NiPdGe2 (Pmn21)
functional: r²SCAN
mean interband ε2 from 800 to 2500 nm: 27

LaPtSi2 (Cmcm)
functional: r²SCAN
mean interband ε2 from 800 to 2500 nm: 27

Ca6PtAu5 (Cmmm)
functional: r²SCAN
mean interband ε2 from 800 to 2500 nm: 2.6

CuAg2Au8 (C2/m)
functional: r²SCAN
mean interband ε2 from 800 to 2500 nm: 16

LaSc2Pt4Al (R-3m)
functional: r²SCAN
mean interband ε2 from 800 to 2500 nm: 43

Y2NiAg (P4/mmm)
functional: r²SCAN
mean interband ε2 from 800 to 2500 nm: 17

ScRh2Sb (P4/mmm)
functional: r²SCAN
mean interband ε2 from 800 to 2500 nm: 23

Nb4SnGeB2 (P-6m2)
functional: r²SCAN
mean interband ε2 from 800 to 2500 nm: 31

YAg2 (I4/mmm)
functional: r²SCAN
mean interband ε2 from 800 to 2500 nm: 14

SrAu2 (I41/amd)
functional: r²SCAN
mean interband ε2 from 800 to 2500 nm: 20

TaW2 (Fmmm)
functional: r²SCAN
mean interband ε2 from 800 to 2500 nm: 33

Y4InSi3 (Pmm2)
functional: r²SCAN
mean interband ε2 from 800 to 2500 nm: 19